Calculated properties

| compound | case | functional | result |
|---|---|---|---|
| gaseous SiCl3(dmae) | name: trichloro(2-dimethylaminoethoxy)silane | ωB97M-V//ωB97X-D3(BJ) | Cl 3p contribution to the orbital occupied by the extra electron at the optimized anion geometry 36 %; Si 3s contribution to the orbital occupied by the extra electron at the optimized anion geometry 30 %; Si 3p contribution to the orbital occupied by the extra electron at the optimized anion geometry 21 %; excess-electron orbital weight outside the occupied free-atom shells (relaxed anion) 5 %; r_rms (added-electron orbital, anion at its optimized geometry) 2.2 Å |
| gaseous GeCl3(NC4H8) | name: trichloro(pyrrolidino)germane | ωB97M-V//ωB97X-D3(BJ) | Cl 3p contribution to the orbital occupied by the extra electron at the optimized anion geometry 45 %; Ge 4s contribution to the orbital occupied by the extra electron at the optimized anion geometry 28 %; Ge 4p contribution to the orbital occupied by the extra electron at the optimized anion geometry 18 %; r_rms (added-electron orbital, anion at its optimized geometry) 2.2 Å |
| gaseous SbOCl3 | name: trichlorooxoantimony | ωB97M-V//ωB97X-D3(BJ) | Cl 3p contribution to the orbital occupied by the extra electron at the optimized anion geometry 45 %; Sb 5s contribution to the orbital occupied by the extra electron at the optimized anion geometry 25 %; O 2p contribution to the orbital occupied by the extra electron at the optimized anion geometry 14 %; Sb 5p contribution to the orbital occupied by the extra electron at the optimized anion geometry 11 %; r_rms (added-electron orbital, anion at its optimized geometry) 2.3 Å |
| gaseous PbCl3 | name: lead trichloride | ωB97M-V//ωB97X-D3(BJ) | Cl 3p contribution to the orbital occupied by the extra electron at the optimized anion geometry 64 %; Pb 6s contribution to the orbital occupied by the extra electron at the optimized anion geometry 21 %; Pb 6p contribution to the orbital occupied by the extra electron at the optimized anion geometry 13 %; r_rms (added-electron orbital, anion at its optimized geometry) 2.4 Å |